Calculated properties

Task: estimate the r2SCAN+rVV10 result for NpCu2K3Cl9 (C2/m).
Answer: nearest-neighbour Cu–Cl distance 2.37 Å, nearest-neighbour Np–Cl distance 2.65 Å and nearest-neighbour K–Cl distance 3.25 Å